Simulation summary

[PBEsol, harmonic] tetragonal YCoAl5 in P4/mmm, no. 123, element: Al: 1D u_rms (Al, 298 K, PBEsol) = 0.085 Å
[PBEsol, harmonic] hexagonal BaIr2Al9 in P6/mmm, no. 191, element: Al: 1D u_rms (Al, 298 K, PBEsol) = 0.099 Å